First-principles data

* orthorhombic Ta3NbP4 (Pmm2): r2SCAN meta-GGA density of states within about 0.4 eV of the Fermi level 0.164 states/eV per atom
* Sc3CoAl5 (Amm2), Ir substituting for Co, 1 in 4: AM05 (remark: doubtful: it includes the strain energy of another functional's geometry) substitution energy -1.1 eV